When Ra<sub>3</sub>BiO<sub>3</sub>Br<sub>3</sub> [Pnma, orthorhombic] is calculated with DFT-HSE06, the calculated bandgap energy is 5.03 eV. When SrMgPd<sub>3</sub>Ge [P-6m2, hexagonal] is calculated with DFT-r2SCAN, the calculated bandgap energy is 0.00 eV.